tetragonal CdCuAgSiTe4 in #82, (110)-plane biaxial strain: -1%; r2SCAN+SOC; volume 29 Å³/atom
tetragonal RhTa5 in #123, (001)-plane biaxial strain: +2%, cell clamped out of plane; DFT-PBEsol; lowest optical phonon at the zone centre (negative if imaginary) 67.12 cm⁻¹
tetragonal NbK2O3F in #107; DFT-r2SCAN; density 3.685 g/cm³; mean distance to the nearest neighbour 2.182 Å; lattice constant a 3.957 Å; lattice constant c 13.70 Å; mean distance from the K site to its 9 nearest neighbours 2.829 Å
YGaTe3 in Cmc21; optB88-vdW; hole mass (harmonic mean over directions) 0.329 m_e
In4GaAsSb4 in Imm2, at 3 GPa; PET-OMat-S (machine-learned potential); lowest optical phonon at the zone centre (negative if imaginary) 24.05 cm⁻¹
rhombohedral PbZnPAs in #160; DFT-PBEsol; energy of formation 0.0 eV/atom
orthorhombic AlZnAuTi in #47, in the TiAuZnGa lattice; DFT-PBEsol; density of states within about 0.2 eV of the Fermi level 0.542 states/eV per atom; mean Fermi velocity 4.508 10⁵ m/s
rhombohedral HgSbAs in #160; DFT-PBEsol; volume 26 Å³/atom